First-principles data

[mBJ] ordered Sn0.5Si0.5O2 [C2, #5], +2.4% (010) biaxial strain, out-of-plane dimension fixed: mean electron effective mass = 0.88 m_e